Calculated properties

r2SCAN meta-GGA predicts that Au1 Ba2 Ir1 in P2₁/m has a ⟨V_Bader⟩(Ba) of 30.3 Å^3, a ⟨V_Bader⟩(Ir) of 33.9 Å^3 and a ⟨V_Bader⟩(Au) of 35.7 Å^3.